First-principles data

We ran DFT (PBEsol) on HfZr2NbSi4 (space group Pmmm) and found that its density of states within about 0.2 eV of the Fermi level is 0.502 states/eV per atom.
We ran DFT (PBEsol) on LaAl2 (space group Fd-3m) (at the lattice parameters of EuAl2) and found that its density of states within about 0.2 eV of the Fermi level is 0.621 states/eV per atom.
We ran r²SCAN+rVV10 on ordered NbS0.5Se1.5 (space group P3m1) and found that its density of states within about 0.2 eV of the Fermi level is 0.872 states/eV per atom.
We ran LAK on ordered Zr0.5Ti0.5WSi2 (space group Pmm2) (under 4 GPa) and found that its density of states within about 0.2 eV of the Fermi level is 0.366 states/eV per atom.
We ran DFT (PBEsol) on RhCo2 (space group P-3m1) (+1% biaxial strain in the (0001) plane) and found that its density of states within about 0.2 eV of the Fermi level is 1.094 states/eV per atom, its spin polarisation near the Fermi level is -6.17 %, its largest spin moment on one atom is 1.711 μB, its energy relative to the unstrained cell is 3.940 meV/atom and its mean in-plane stress, positive in tension is 4.971 GPa.
When TaW (space group Cmmm) (-3.6% biaxial strain in the (100) plane, other dimensions held) is calculated with DFT (PBE), the density of states within about 0.2 eV of the Fermi level is 0.625 states/eV per atom, the mean Fermi velocity is 7.297 10⁵ m/s, the energy relative to the unstrained cell is 82.00 meV/atom and the mean in-plane stress, positive in tension is -23.77 GPa.
When ordered Hf0.5Zr0.5VSi2 (space group Pmm2) is calculated with LAK, the density of states within about 0.2 eV of the Fermi level is 0.406 states/eV per atom.
We ran DFT-LDA on Pt3PdSi4 (space group Pm) and found that its density of states within about 0.2 eV of the Fermi level is 0.232 states/eV per atom.